Calculated properties

Crystal & Case & Functional & Remark & Result \\
\hline
F-covered α-cristobalite SiO$_2$(101), 4.9 F per nm² & ligand transfer F* + Htfac → tfac* + HF (tfac = trifluoroacetylacetonate), which hands tfac to a top Si atom (originally bonded to 3 O and 1 F), surface unit cell of 1.63 nm² & HSE06-D3(BJ)//r2SCAN+rVV10 & r2SCAN+rVV10 missed its lab check on barriers & intrinsic barrier from the adsorbed state 1.35 eV; E$_{TS}$ relative to the separated reactants 0.84 eV; activation energy of the reverse reaction, measured from the adsorbed products 0.07 eV \\
La$_2$Si$_2$O$_7$ with an amorphous structure & reaction Si-O + CH3OH → Si-OCH3 + H-O of one molecule with one Si-O bond, one site chosen for a low-lying TS, bond length 1.62 Å, attacked Si neighbors: 4 O, leaving O neighbors: 1 Si + 2 La, angles to the bond: 85°, 125° & r2SCAN+rVV10 & barely checked against measurements; a learned potential made the glass; other bonds change too; probably about 0.2 eV too low, to judge by coupled cluster on molecules; the search is unsure in glasses with a metal; includes the molecule's move from another atom, where it may react more easily & ΔE‡ relative to the molecule's lowest minimum beside the bond 1.02 eV \\